First-principles data

At the SCAN level, KGeP (P3m1) shows an atomic volume of 25.1 Å³ per atom. According to PET-MAD-S 1.6 (machine-learned potential), GeSi5C5Sn (P3m1) (-0.8% biaxial strain in the (0001) plane) has an atomic volume of 12.5 Å³ per atom. At the r2SCAN+D3(BJ) level, NaLiCdO₂ (C2/m) (+0.75% (001) biaxial strain) shows an atomic volume of 12.6 Å³ per atom. According to r²SCAN, YHfNO₂ (I2₁2₁2₁) has an atomic volume of 13.0 Å³ per atom. At the r2SCAN+D3(BJ) level, In2Se (P-3m1) shows an atomic volume of 27.0 Å³ per atom. According to PET-OMAD-S (machine-learned potential), VCuAl2 (P4/mmm) has an atomic volume of 13.4 Å³ per atom. At the HSE level, RbZnP (P63/mmc) shows an atomic volume of 26.6 Å³ per atom. At the rev-vdW-DF2 level, 1T-HfS₂ (+1.2% uniaxial deformation along [11̄00]) shows an atomic volume of 22.1 Å³ per atom. According to r²SCAN, CsYTlInI₆ (R3) has an atomic volume of 50.1 Å³ per atom. According to PET-OMAD-S (machine-learned potential), BaNbNO2 (P4mm) has an atomic volume of 14.2 Å³ per atom. At the r2SCAN+D3(BJ) level, ordered ReS₁.₂₅Se₀.₇₅ (Cm) shows an atomic volume of 18.8 Å³ per atom. According to HSE, ZnSnF6 (R-3) has an atomic volume of 12.0 Å³ per atom. At the MACE-MPA-0 (machine-learned potential) level, Sc₂YAlN₄ (P4mm) shows an atomic volume of 11.9 Å³ per atom. According to vdW-DF3-opt2, BaSrAg2S2Se (Cm) has an atomic volume of 26.4 Å³ per atom. At the GGA-PBEsol level, TiZrSn₂Sb₂ (P4mm) shows an atomic volume of 22.3 Å³ per atom. At the r²SCAN level, NbW2Mo (F-43m) shows an atomic volume of 16.2 Å³ per atom. According to r2SCAN+SOC, NbTaRuC (P6̄m2) has an atomic volume of 13.8 Å³ per atom. At the PET-OMat-S (machine-learned potential) level, Tl₂WCl₆ (Fm3̄m) shows an atomic volume of 28.7 Å³ per atom. According to r2SCAN-L, NiSiP₂ (P4̄m2) has an atomic volume of 16.8 Å³ per atom. At the PBEsol+D3(BJ) level, ordered Ba₀.₂₅Sr₀.₇₅O (Cmmm) shows an atomic volume of 17.3 Å³ per atom. According to r²SCAN, Zr2TiAu (P4/mmm) has an atomic volume of 20.0 Å³ per atom. At the PET-MAD-S 1.6 (machine-learned potential) level, ordered Cd₀.₅Hg₀.₅Te (P4̄m2) (2/2 superlattice) shows an atomic volume of 35.4 Å³ per atom. According to LDA, Sc₂Co₃Ga (R3̄m) has an atomic volume of 13.2 Å³ per atom. At the GGA-PBEsol level, BaCaCdSb₂ (Cmc2₁) shows an atomic volume of 32.0 Å³ per atom.